Simulation summary

1. Ag2AuSn (space group F-43m): PET-MAD-S 1.6 (machine-learned potential) (remark: without LO-TO splitting) highest optical phonon frequency at Γ 114 cm⁻¹
2. ordered Ta₀.₅Nb₀.₅P (space group No. 25), [010] axis strained by +2%, remaining dimensions unchanged: MACE-MPA-0 (machine-learned potential) strain energy 6.840 meV/atom, axial stress under uniaxial loading (tensile positive) 6.825 GPa
3. AlLu₄LiSe₈ (space group No. 216), -1.2% (110) biaxial strain: PET-MAD-S 1.6 (machine-learned potential) strain energy 2.248 meV/atom, average in-plane stress (tensile positive) -1.148 GPa
4. In3GaTe4 (space group P3m1), -2% biaxial strain in the (0001) plane: r²SCAN+D3(BJ) length of lattice vector a 4.167 angstrom, c lattice constant 17.86 angstrom, calculated density 5.717 g/cm3, mean nearest-neighbour distance 2.736 angstrom, minimum first-shell distance around Ga 2.605 angstrom, distance from gallium to the furthest atom in its first coordination sphere 2.699 angstrom
5. SnSi₅ (space group No. 119): PET-OMat-S (machine-learned potential) elastic stiffness coefficient c44 56.64 GPa
6. SrPd2AsBi (space group I4mm): PET-MAD-S 1.6 (machine-learned potential) lowest optical-branch frequency at the BZ center (negative for an imaginary mode) -42.72 cm⁻¹
7. Ta4CN3 (space group P-3m1): LAK DOS within ~0.2 eV of E_F 0.284 states/eV per atom
8. Sn₂CdCa (space group No. 123): PET-OMat-S (machine-learned potential) (remark: without LO-TO splitting) highest optical phonon frequency at Γ 186 cm⁻¹
9. BeBi2TiO6 (space group P4mm): LDA electron effective mass 0.29 m₀
10. ordered W₀.₅Mo₀.₅Se₁.₅Te₀.₅ (space group No. 156), [112̄0] axis strained by -2.25%, remaining dimensions unchanged: PBE0 theoretical band gap 1.92 eV
11. SnSiO4 (space group Cmmm), +1% uniaxial strain along [001], other dimensions held: GW (G0W0 from PBE) theoretical band gap 3.51 eV
12. lithium ditungstate (space group No. 2), +1% (001) biaxial strain: r²SCAN (remark: doubtful: two programs disagree under PBEsol) hole eff. mass (directional harmonic avg.) 4.962 m₀
13. ordered Si₀.₅Ge₀.₅ (space group No. 8): PET-OMat-S (machine-learned potential) heat of formation 0.02 eV per atom
14. TiBa₃O₅ (space group No. 140): GLLB-SC (remark: doubtful) hole eff. mass (directional harmonic avg.) 1.503 m₀
15. TiSi₃O₈ (space group No. 12): r²SCAN mean Ti-site bond distance (CN = 6) 1.928 angstrom
16. Sn₂PbBaS₄ (space group No. 12): PBEsol0 theoretical band gap 1.86 eV
17. ordered WNbSe₃.₅Te₀.₅ (space group No. 6), -1.5% (001) biaxial strain: PBE+D3(BJ) DOS within ~0.4 eV of E_F 0.494 states/eV per atom, strain energy 6.220 meV/atom, average in-plane stress (tensile positive) -3.038 GPa
18. Ti₂ZrBa₃O₉ (space group No. 123): r²SCAN mean atomic volume 13.5 Å^3/atom
19. InGaAsBi (space group No. 25): PBE+D3(BJ) heat of formation -0.03 eV per atom
20. Si8C3Ge5 (space group Pm), at 8 GPa: r²SCAN distance from carbon to the furthest atom in its first coordination sphere 2.103 angstrom, dilatation ΔV/V -6.937 %
21. SnAuNi₂ (space group No. 216): WC DOS within ~0.2 eV of E_F 0.611 states/eV per atom, average Fermi velocity 5.844 10⁵ m/s
22. ordered SrBr₀.₅I₁.₅ (space group No. 156): BLYP+D3 theoretical band gap 4.03 eV
23. ordered Sc₀.₅Ga₀.₅N (space group No. 156): GGA-PBEsol hole eff. mass (directional harmonic avg.) 2.552 m₀
24. PtTiS₂Se₂ (space group No. 10): optB88-vdW (remark: doubtful: the gap is so narrow that the bands may be inverted) electron effective mass 1.25 m₀